| formula | space group | system | theory | remark | density of states within about 0.4 eV of the Fermi energy [states/eV per atom] |
|---|---|---|---|---|---|
| BiInO2 | R-3m | - | optB88-vdW | - | 0.139 |
| Pt2PdAl | P4/mbm | Hg substituting for Al, 1 in 8 | HSE06 | doubtful: the cells may differ in a second way, such as a distortion that only some of them made, so their differences needn't come from the stated change | 0.381 |
| PPd8Zn2 | P4/mmm | point defect Al_Zn, on 1 of 8 sublattice sites | r2SCAN | - | 0.607 |
| Mg2PtGaO6 | R3 | - | HSEsol+SOC | - | 0.257 |
| AlIrSc2 | P4/mmm | point defect Sc_Al⁰, 32-site supercell | SCAN+rVV10 | - | 0.584 |
| Sb2Sc2YZr | I4mm | point defect V_Y⁰, 30-site supercell | WC | - | 1.135 |
| KSb5V3 | P6/mmm | point defect Vac_Sb⁰ (3-fold site), 27-site supercell | LAK | - | 0.371 |
| Ag4Se5Sn | I4/m | point defect V_Ag⁰, 40-site supercell | PBEsol | - | 0.483 |
| Ti3Zn3N | Fd-3m | Mg substituting for Zn (6-fold site), 1 in 12 | HSE12s | - | 0.527 |
| CGe7Si4 | Cm | point defect Ge_Si⁰ (site 4 of 4), 36-site supercell | HSE06 | - | 0.040 |
| Cu6In2SbSn | Pmm2 | - | PBEsol | - | 0.303 |
| Sn2Zn | Fm-3m | point defect H_i⁰, 24-site supercell | r²SCAN+SOC | doubtful | 0.362 |